Crystal; Case; Theory; Remark; Ir 4f7/2 BE (vs. E_F, one-point calibration to experiment) [eV]; ΔBE(Ir 4f7/2) vs. the substrate peak [eV]
Ir(111), with a quarter layer of O in fcc hollows (2×2); "surface Ir atom (bonded to 9 Ir, and to N of the adsorbate; 1.0 Å below the adsorbate-free surface's top heavy atom; one of 2 alike) beside intact adsorbed Sn(NMe2)4, coverage 0.98 per nm²"; PBEsol ΔSCF on r²SCAN+rVV10 geometries; "its lab check passed, but had no case like this; partly dissociated, with a bond stretched by over 18%"; 60.47; -0.34